According to r2SCAN, tetragonal ScGa<sub>2</sub>Al in P4/mmm has a 3d orbital population per Sc atom (occupied states) of 2.2, an occupied Sc 3d band center relative to the Fermi level of -2.29 eV, a 4s orbital population per Ga atom (occupied states) of 1.1, an occupied Ga 4s band center relative to the Fermi level of -6.74 eV, a 4p orbital population per Ga atom (occupied states) of 2.2 and an occupied Ga 4p band center relative to the Fermi level of -3.80 eV. According to r²SCAN+rVV10, monoclinic Bi<sub>3</sub>AsSe<sub>2</sub> in C2/c has a 6s orbital population per Bi atom (occupied states) of 1.9, an occupied Bi 6s band center relative to the Fermi level of -11.18 eV, a 6p orbital population per Bi atom (occupied states) of 2.6, a 4s orbital population per As atom (occupied states) of 1.8, an occupied As 4s band center relative to the Fermi level of -10.98 eV and a 4p orbital population per As atom (occupied states) of 3.6.